Computed values

short-circuited CoSi₂(001)/HfO₂(001)/CoSi₂(001) capacitor with a ferroelectric Pca2_1 film and Co-terminated electrodes, 8 cation planes thick, fluorite-type CoSi2 strained to fit the film, abrupt single-domain model, polarization counted from cubic fluorite, polarized from bottom to top, with one O moved from the film's outermost layer into the electrode at the bottom interface, one per 52 Å², neutral cell by RPBE on r²SCAN+rVV10 geometries (remark: the same calculation in r2SCAN+rVV10 missed its lab check; the electrode is strained by up to 5.6%) => film-to-electrode O transfer energy ΔE 3.10 eV
a shorted capacitor of polar (Pca21) ZrO2 (001) between Ti-ended TiN(111) electrodes, 8 cation planes thick, rock-salt TiN strained to fit the film, abrupt single-domain model, polarization counted from cubic fluorite, polarized from bottom to top, with one O moved from the film's outermost layer into the electrode at the top interface, one per 80 Å², neutral cell by r²SCAN+rVV10 (remark: this method missed its lab check; an electrode reconstructed; the defect may be spread over several sites) => film-to-electrode O transfer energy ΔE -0.40 eV
RhAl(110)/Pca2_1-ZrO₂(001)/RhAl(110) heterostructure under short-circuit boundary conditions, 8 cation planes thick, CsCl-type RhAl strained to fit the film, abrupt single-domain model, polarization counted from cubic fluorite, polarized from bottom to top, with one O moved from the film's outermost layer into the electrode at the bottom interface, one per 80 Å², neutral cell by RPBE on r²SCAN+rVV10 geometries (remark: the same calculation in r2SCAN+rVV10 missed its lab check; the moved atom left the layer that it was put in) => film-to-electrode O transfer energy ΔE 1.85 eV
short-circuited WSi₂(001)/ZrO₂(001)/WSi₂(001) capacitor with a ferroelectric Pca2_1 film and Si-terminated electrodes, 8 cation planes thick, tetragonal WSi2 strained to fit the film, abrupt single-domain model, polarization counted from cubic fluorite, polarized from bottom to top, with one O moved from the film's outermost layer into the electrode at the top interface, one per 53 Å², neutral cell by LDA on r²SCAN+rVV10 geometries (remark: the same calculation in r2SCAN+rVV10 missed its lab check) => film-to-electrode O transfer energy ΔE 3.51 eV
orthorhombic (Pca2_1) Hf₀.₅Zr₀.₅O₂(001) ferroelectric capacitor with Zr-terminated ZrB₂(0001) electrodes at zero bias, 8 cation planes thick, ordered alloy, AlB2-type ZrB2 strained to fit the film, abrupt single-domain model, polarization counted from cubic fluorite, polarized from bottom to top, with one O moved from the film's outermost layer into the electrode at the top interface, one per 79 Å², neutral cell by LDA on r²SCAN+rVV10 geometries (remark: the same calculation in r2SCAN+rVV10 missed its lab check; the moved atom left the layer that it was put in; the film became distorted at an interface) => film-to-electrode O transfer energy ΔE 0.10 eV
a shorted capacitor of polar (Pca21) Hf0.5Zr0.5O2 (001) between ZrN(001) electrodes, 8 cation planes thick, ordered alloy, rock-salt ZrN strained to fit the film, abrupt single-domain model, polarization counted from cubic fluorite, polarized from bottom to top, with one O moved from the film's outermost layer into the electrode at the top interface, one per 53 Å², neutral cell by LDA on r²SCAN+rVV10 geometries (remark: the same calculation in r2SCAN+rVV10 missed its lab check) => film-to-electrode O transfer energy ΔE 3.14 eV